| Formula | Space group | Case | Functional | Remark | M_tot per cell [μB] | Largest on-site spin moment [μB] |
|---|---|---|---|---|---|---|
| RbMgSbBr6 | P312 | tellurium dopant on a bromine site, 16.7% Te | SCAN | doubtful: the moment doesn't fit the electron count, so bands are partly filled on this k-mesh | 0.500 | 0.206 |